At the r2SCAN level, AgF$_{4}$Mg(001) surface [P2$_{1}$/c] (13.5 Å slab) shows an average distance from each atom to its closest neighbor of 1.977 angstrom, a z$_{max}$ − z$_{min}$ of the slab's atomic positions of 12.62 angstrom and a min. internuclear distance of 1.885 angstrom.
According to HSE06, the (100) surface of Tl2HgSnTe4 [I-42m] (8.4 Å film) has an average distance from each atom to its closest neighbor of 2.928 angstrom, a z$_{max}$ − z$_{min}$ of the slab's atomic positions of 7.431 angstrom and a min. internuclear distance of 2.750 angstrom.